Within RPBE//rev-vdW-DF2, the surface step HfCl4* + SiI3* → HfCl3* + SiClI3* at the Si-terminated (210) surface of HfSi (axes b < c < a) (remark: this method puts whole depositions too far uphill; an adsorbate has partly split; a pose with a barely broken bond is lower) is found to have a reaction energy (each species adsorbed separately) of 0.92 eV.

Within optB88-vdW//rev-vdW-DF2, the decomposition of adsorbed Ta(CH3O)4(NH2) to adsorbed Ta(CH3O)4(NH) and adsorbed H on the nitrogen-terminated (10-11) face of ε-TaN (remark: the same calculation in rev-vdW-DF2 missed its lab check; a bond is so stretched that an adsorbate may be little more than its pieces) is found to have an activation barrier from the adsorbed reactant of 1.16 eV.